When Zn substituting for Si (4-fold site) in IrNiSi4 [R-3m] (1 in 16) is calculated with rev-vdW-DF2 (remark: doubtful: it includes the strain energy of another functional's geometry), the substitution energy is 0.40 eV.

We ran hybrid DFT (HSE06) on a (001) thin film of YCoAl₂ (with a thickness of about 14 Å) and found that its computed electronic band gap is 0.00 eV.

When a vanadium-for-zirconium substitution in HfZrIr₆ [P4/mmm] (substitution level 1/4) is calculated with DFT (PBEsol), the density of electronic states g(E) within roughly 0.4 eV on either side of the Fermi level is 0.688 states/eV per atom.

We ran HISS+SOC on a (101̄1)-oriented surface of RaCd₂Sb₂ [P3̄m1] (thickness t = 11.1 Å) and found that its ionization potential (IP) is 3.85 eV.

When ScZr₂Co [Pnma] is calculated with PET-OMAD-S (machine-learned potential), the volume per atom is 19.3 Å³/atom.

When a (0 1 0)-oriented surface of HgZn₂O₃ [Fdd2] (thickness t = 5.1 Å) is calculated with optB88-vdW, the electron affinity is 3.42 eV.

We ran DFT (LDA) on Nb₂AlSb₃ [P4̄m2] and found that its density of electronic states g(E) within roughly 0.4 eV on either side of the Fermi level is 0.304 states/eV per atom.

We ran PET-OMat-S (machine-learned potential) on wurtzite indium nitride and found that its ΔEf is 0.03 eV per atom. Experimentally, it has a formation enthalpy of -4.2 kcal/mol (298 K).